First-principles data

| compound | space group | case | experimental value | functional | remark | result |
|---|---|---|---|---|---|---|
| Fe4Rh5Cu | P4/mmm | (101) surface, 11.7 Å film | - | DFT (PBEsol) | - | DOS near E_F (about ±0.2 eV) 0.916 states/eV per atom; spin polarisation near the Fermi level -18.84 %; maximum site-projected spin moment 3.245 μB |
| CdZn3S3Te(010) | Cm | 9.9-Å-thick slab | - | DFT (r2SCAN) | - | E_surf 0.21 J/m^2 |
| AgZnPO4 | I-4 | (100) surface, 10.2 Å film | - | HSEsol | - | theoretical energy gap 3.77 eV |
| HfSnZnN | Cmcm | - | - | PET-OMAD-S (machine-learned potential) | - | heat of formation -0.34 eV per atom |
| In4Al3P4As3 | Cm | Sb_P (site 3 of 4), sublattice concentration 1/12 | - | hybrid DFT (HSE06) | - | theoretical largest energy gap near the Fermi level 1.535 eV; theoretical E_gap (HOMO-LUMO) 1.535 eV |
| CaMg11Pd | C2/m | - | - | LAK | - | DOS near E_F (about ±0.4 eV) 0.430 states/eV per atom |
| Pb3Sn3S4Se2 | P3m1 | neutral Va_Se (next to 3 Pb and 3 Sn), 36 atoms per supercell | - | hybrid DFT (HSE06) | doubtful: the cells may differ in a second way, such as a distortion that only some of them made, so their differences needn't come from the stated change | theoretical largest energy gap near the Fermi level 0.630 eV; theoretical E_gap (HOMO-LUMO) 0.630 eV |
| Hf3Rh2In3 | P-62m | Ir_Rh, sublattice concentration 1/6 | - | DFT (PBEsol) | - | ΔE_sub -0.12 eV |
| MnFePd2Ni4 | Pmm2 | neutral Fe_Ni (site 4 of 4), 32-atom cell, chemical potentials of the pure elements | - | DFT (PBEsol) | - | energy of formation 0.35 eV |
| Hf2Zr7(10-10) | P-62m | 7.5-Å-thick slab | - | WC | - | DOS near E_F (about ±0.2 eV) 1.597 states/eV per atom |
| TiTaMo4(010) | Cmmm | 9.5-Å-thick slab | - | DFT (r2SCAN) | - | average nearest-neighbor distance ⟨d_NN⟩ 2.659 Å; height difference between the highest and lowest nuclei in the film 7.682 Å; shortest interatomic distance 2.647 Å |
| zinc-blende GaN | F-43m | As_Ga, sublattice concentration 1/16 | undoped GaN (zincblende, F-43m): band gap 3.28 eV | HISS | - | theoretical largest energy gap near the Fermi level 2.165 eV; theoretical E_gap (HOMO-LUMO) 1.758 eV |
| Ag4ZnIn2(001) | C2/m | 14.6-Å-thick slab | - | HSE12s | doubtful | DOS near E_F (about ±0.2 eV) 0.289 states/eV per atom |
| TiSiO4 | F-43m | neutral Va_O, 24-atom cell, chemical potentials of the pure elements | - | MACE-MPA-0 (machine-learned potential) | - | energy of formation 5.94 eV |
| Co2PtNi | P4/mmm | neutral Va_Co, 32 atoms per supercell | - | DFT (r2SCAN) | - | DOS near E_F (about ±0.4 eV) 0.854 states/eV per atom; spin polarisation near the Fermi level -66.48 %; net μ_spin per cell 39.01 μB; maximum site-projected spin moment 2.133 μB |
| NbRu2RhAl2 | P4mm | - | - | r²SCAN+rVV10 | - | DOS near E_F (about ±0.4 eV) 0.451 states/eV per atom |